Computed values

| crystal | system | theory | remark | decadic logarithm of the reaction rate constant in cm³ per molecule per second at 100 °C in the high-pressure limit | decadic logarithm of the reaction rate constant in cm³ per molecule per second at 200 °C in the high-pressure limit | decadic logarithm of the reaction rate constant in cm³ per molecule per second at 300 °C in the high-pressure limit | decadic logarithm of the reaction rate constant in cm³ per molecule per second at 400 °C in the high-pressure limit |
|---|---|---|---|---|---|---|---|
| the gas-phase ligand exchange RuCl4 + SiH2I2 → RuCl3I + SiH2ClI | - | transition-state theory with Eckart tunneling on CCSD(T)//ωB97X-D3(BJ) | not checked against measurements; a ground state's spin is unsure; part of the path wasn't followed, so the barrier may be higher; its basis overbinds saddles with such heavy atoms, so the barrier is probably too low | -22.8 | -21.1 | -20.0 | -19.2 |
| gas-phase protolysis NbCp(CO)4 + N2H4 → Nb(NH2NH)(CO)4 + CpH | - | transition-state theory with Eckart tunneling on ωB97M-V//ωB97X-D3(BJ) | this method missed its lab check on rates | -35.6 | -31.3 | -28.4 | -26.4 |
| gas-phase abstraction Cu(P(CH3)3)Cp + OH → Cu(P(CH2)(CH3)2)Cp + H2O | - | transition-state theory with Eckart tunneling on PW6B95-D3(BJ)//ωB97X-D3(BJ) | not checked against measurements; in ωB97M-V at 300 °C it's limited by collisions, so only an upper bound; overstated, as the saddle lies below the reactants | -9.3 | -9.2 | -9.2 | -9.2 |
| the gas-phase abstraction Rh(EtCp)(CO)2 + O → Rh(cyclo[C(CH2CH2)CHCHCHCH])(CO)2 + OH | - | transition-state theory with Eckart tunneling on r2SCAN-D4//ωB97X-D3(BJ) | not checked against measurements; overstated, as the saddle lies below the reactants | -9.2 | -9.2 | -9.2 | -9.1 |
| gas-phase ligand exchange between TaH2Cl3 and SiH4 to form TaH3Cl2 and SiH3Cl | - | transition-state theory with Eckart tunneling on PW6B95-D3(BJ)//ωB97X-D3(BJ) | not checked against measurements | -24.2 | -21.9 | -20.4 | -19.3 |
| gas-phase protolysis SiH(N(CH3)2)3 + HCl → SiCl(N(CH3)2)3 + H2 | - | transition-state theory with Eckart tunneling on PBE0-D3(BJ)//ωB97X-D3(BJ) | the same calculation in ωB97M-V missed its lab check on rates | -27.8 | -24.7 | -22.6 | -21.2 |
| the gas-phase oxygen transfer Ir(CH2CHCH2)(CO)2 + N2O → IrO(CH2CHCH2)(CO)2 + N2 | - | transition-state theory with Eckart tunneling on PBE0-D3(BJ)//ωB97X-D3(BJ) | the same calculation in ωB97M-V missed its lab check on rates; a far lower saddle may exist | -40.2 | -34.4 | -30.6 | -27.9 |
| the gas-phase protolysis Sn(CH3)4 + CH3OH → Sn(CH3O)(CH3)3 + CH4 | - | transition-state theory with Eckart tunneling on PBE0-D3(BJ)//ωB97X-D3(BJ) | the same calculation in ωB97M-V missed its lab check on rates | -31.2 | -27.5 | -25.1 | -23.3 |
| the gas-phase oxidative addition Ir(acac)(cod) + CH3OH → IrH(CH3O)(acac)(cod) | acac: acetylacetonate, cod: 1,5-cyclooctadiene | transition-state theory with Eckart tunneling on PBE0-D3(BJ)//ωB97X-D3(BJ) | the same calculation in ωB97M-V missed its lab check on rates; may be far slower at low pressure | -32.9 | -29.1 | -26.6 | -24.8 |
| the gas-phase ligand exchange Ir(Me-amd)(CO)2 + SiH2Cl2 → IrCl(CO)2 + SiH2ClN(C(CH3)(NCH3))(CH3) | Me-amd: N,N'-dimethylacetamidinate | transition-state theory with Eckart tunneling on ωB97M-V//ωB97X-D3(BJ) | not checked against measurements | -22.1 | -20.9 | -20.1 | -19.5 |
| gas-phase ligand exchange between WF6 and GeH4 to form WHF5 and GeH3F | - | transition-state theory with Eckart tunneling on PW6B95-D3(BJ)//ωB97X-D3(BJ) | not checked against measurements | -31.4 | -27.4 | -24.8 | -23.0 |
| the gas-phase ligand exchange VCl4 + Si2H6 → VHCl3 + SiH3SiH2Cl | - | transition-state theory with Eckart tunneling on CCSD(T)//ωB97X-D3(BJ) | not checked against measurements; its basis overbinds saddles with such heavy atoms, so the barrier is probably too low | -29.0 | -25.8 | -23.7 | -22.2 |
| gas-phase ligand exchange between GeH4 and SiCl4 to form GeH3Cl and SiHCl3 | - | transition-state theory with Eckart tunneling on PW6B95-D3(BJ)//ωB97X-D3(BJ) | not checked against measurements | -39.7 | -34.0 | -30.3 | -27.6 |
| the gas-phase protolysis MoO2(acac)2 + HI → MoO2(acac)I + Hacac | Hacac: acetylacetone (enol), acac: acetylacetonate | transition-state theory with Eckart tunneling on ωB97M-V//ωB97X-D3(BJ) | this method missed its lab check on rates | -22.2 | -20.5 | -19.4 | -18.6 |
| gas-phase protolysis Pt(CH3)CpF2 + HF → PtCpF3 + CH4 | - | transition-state theory with Eckart tunneling on r2SCAN-D4//ωB97X-D3(BJ) | the same calculation in ωB97M-V missed its lab check on rates | -39.8 | -34.0 | -30.3 | -27.6 |
| gas-phase formation of Mo(CH2CHCH2)3Cl and CH3CHCH2 from Mo(CH2CHCH2)4 and HCl by protonolysis | - | transition-state theory with Eckart tunneling on PW6B95-D3(BJ)//ωB97X-D3(BJ) | the same calculation in ωB97M-V missed its lab check on rates | -23.7 | -21.4 | -19.9 | -18.8 |
| gas-phase formation of SiI4 and HCl from SiClI3 and HI by protonolysis | - | transition-state theory with Eckart tunneling on PBE0-D3(BJ)//ωB97X-D3(BJ) | the same calculation in ωB97M-V missed its lab check on rates | -35.4 | -30.8 | -27.7 | -25.6 |
| gas-phase reaction HfCp2Cl2 + Si(NH2)4 → Hf(NH2)Cp2Cl + SiCl(NH2)3 | second reactant: a molecular model of an amino group; surface modeled: silicon nitride | transition-state theory with Eckart tunneling on PW6B95-D3(BJ)//ωB97X-D3(BJ) | not checked against measurements; part of the path wasn't followed, so the barrier may be higher | -27.1 | -24.7 | -23.1 | -21.9 |
| gas-phase formation of Al(C2H5)(OH)2 and C2H6 from Al(C2H5)2(OH) and H2O by protonolysis | - | transition-state theory with Eckart tunneling on PBE0-D3(BJ)//ωB97X-D3(BJ) | the same calculation in ωB97M-V missed its lab check on rates; overstated, as the saddle lies below the reactants | -11.6 | -12.1 | -12.3 | -12.4 |
| the gas-phase insertion Ti(N(CH3)2)2Cl2 + SiCl2 → Ti(N(CH3)2)2(SiCl3)Cl | - | transition-state theory with Eckart tunneling on ωB97M-V//ωB97X-D3(BJ) | this method missed its lab check on rates; overstated, as the saddle lies below the reactants; may be far slower at low pressure | -11.5 | -12.4 | -13.0 | -13.4 |
| gas-phase abstraction reaction of Cl atoms with B(CH3)3 to give B(CH2)(CH3)2 and HCl | - | transition-state theory with Eckart tunneling on ωB97M-V//ωB97X-D3(BJ) | a lower saddle may exist; overstated, as the saddle lies below the reactants | -9.7 | -10.0 | -10.1 | -10.2 |
| gas-phase addition Ir(Me-amd)(CO) + CH3CH2I = Ir(Me-amd)(C2H5)I(CO) | Me-amd: N,N'-dimethylacetamidinate | transition-state theory with Eckart tunneling on PBE0-D3(BJ)//ωB97X-D3(BJ) | the same calculation in ωB97M-V missed its lab check on rates; overstated, as the saddle lies below the reactants; may be far slower at low pressure; backside and radical paths weren't searched | -9.7 | -9.8 | -10.5 | -11.3 |
| gas-phase formation of Ir(CH3O)2F4 and HF from Ir(CH3O)F5 and CH3OH by protonolysis | - | transition-state theory with Eckart tunneling on PW6B95-D3(BJ)//ωB97X-D3(BJ) | the same calculation in ωB97M-V missed its lab check on rates; one step's saddle wasn't found in DFT; strong spin-orbit coupling is left out | -23.3 | -21.2 | -19.8 | -18.7 |
| the gas-phase protolysis SiH(CH3)3 + CH3C(O)OH → Si(CH3)3(OC(CH3)(O)) + H2 | - | transition-state theory with Eckart tunneling on PW6B95-D3(BJ)//ωB97X-D3(BJ) | the same calculation in ωB97M-V missed its lab check on rates | -29.9 | -26.7 | -24.6 | -23.1 |